tetragonal ordered Cd0.6Hg0.4Se (I-4m2), +2% axial strain in the [100] direction
functional: MACE-MPA-0+D3(BJ) (machine-learned potential)
remark: without LO-TO splitting
top zone-centre optical mode: 183 cm^-1

monoclinic K3AgBr3I (Cm)
functional: r²SCAN+SOC
conduction-band effective mass: 0.40 mₑ

monoclinic tungsten oxytribromide (C2/m), +2% axial strain in the [100] direction
functional: r²SCAN+rVV10
computed energy gap: 0.00 eV

tetragonal CaIr2SiGe (I4mm)
functional: HSE06 hybrid DFT
density of states N(E) averaged over approximately EF ± 0.2 eV: 0.210 states/eV per atom

rhombohedral Zr3Si4C7 (R3m)
functional: r²SCAN+rVV10+SOC
conduction-band effective mass: 0.55 mₑ

trigonal In5AlP4Sb2 (P3m1), -1.5% axial strain in the [1-100] direction
functional: SevenNet-l3i5 (machine-learned potential)
min. optical phonon freq. at Γ (imag. as negative): 20.52 cm^-1

trigonal magnesium orthosilicate (P-3m1), +3.6% axial strain in the [11-20] direction
functional: r2SCAN meta-GGA
computed energy gap: 5.50 eV
expt.: unstrained Mg2SiO4 (forsterite, Pnma): band gap 8.7 eV (300 K, normal-incidence specular reflectance)

tetragonal MgRh2CuB (P4/mmm)
functional: SevenNet-l3i5 (machine-learned potential)
volume per atom: 13.4 Å³ per atom

hexagonal TiMoAl (P63/mmc)
functional: GGA-PBEsol
bulk elastic modulus: 171 GPa

Ba2ScAgO4 (P4/mmm)
functional: GGA-PBEsol
reciprocal of the direction-averaged inverse hole effective mass: 0.868 mₑ
arithmetic mean of the Voigt and Reuss shear moduli: 35.22 GPa
E_Hill: 93.74 GPa
second-order elastic constant C11: 173.9 GPa
second-order elastic constant C12: 50.79 GPa

Rb2ZnCdOSe2 (Cm)
functional: GGA-PBEsol
low-frequency dielectric constant: 11.4

Au3In (Pmmn), at 9 GPa
functional: r2SCAN meta-GGA
density of states N(E) averaged over approximately EF ± 0.2 eV: 0.279 states/eV per atom

tetragonal Li2CdI4 (P-42m)
functional: TASK
computed lowest direct bandgap: 4.105 eV

monoclinic NaAuBaTeSe (P2)
functional: r2SCAN meta-GGA
volume per atom: 33.0 Å³ per atom

V5Pd (Cmmm), -2.25% uniaxial strain along [001]
functional: WC
density of states N(E) averaged over approximately EF ± 0.2 eV: 0.892 states/eV per atom

trigonal Lu2CN2O2 (P-3m1)
functional: HSE06 hybrid DFT
computed lowest direct bandgap: 5.213 eV

trigonal NbW5 (P-3m1)
functional: HSE06 hybrid DFT
volume per atom: 16.1 Å³ per atom

trigonal ordered Sn0.25Ge0.125Si0.625 (P3m1)
functional: HISS
volume per atom: 23.5 Å³ per atom

monoclinic ordered PbSi0.5Ge2.5 (Cm)
functional: HSE06 hybrid DFT
E_f: 0.22 eV atom⁻¹

tetragonal Y4RuCo (I422)
functional: HSE06 hybrid DFT
E_f: -0.13 eV atom⁻¹

tetragonal TaFeRh2 (P4/mmm)
functional: PBEsol+SOC
computed energy gap: 0.00 eV

CaCrOSe (Pmn21)
functional: SevenNet-l3i5 (machine-learned potential)
remark: doubtful: it relaxed to a cell whose proportions differ from the given one's by over 8%
ω_max(Γ) of the simulation cell: 419.9 cm^-1

rhombohedral Cs2RbGaF6 (R-3)
functional: vdW-DF
conduction-band effective mass: 0.51 mₑ

cubic YAgCuIn (F-43m)
functional: r2SCAN meta-GGA
density of states N(E) averaged over approximately EF ± 0.2 eV: 0.332 states/eV per atom
mean Fermi speed: 7.451 10⁵ m/s
ħω_p (directional average): 4.944 eV
product of resistivity and electron mean free path, averaged over directions: 15.45 10⁻¹⁶ Ω m²